Computed values

formula	space group	functional	lowest singlet exciton binding energy from the Bethe–Salpeter equation [eV]	energy separation from S1 to the first bright excitonic state [meV]	offset above S1 of the lowest singlet exciton that is not optically dark [meV]	total oscillator strength density of the lowest-lying bright exciton [per nm³]	oscillator strength f of the lowest-energy bright exciton, maximized over light polarization [per nm³]	singlet–triplet exchange splitting of the lowest exciton [meV]
BaK2O2	P-3m1	the Bethe-Salpeter equation (on r2SCAN's bands)	0.665	0.000	0.000	2.52	3.8	218.8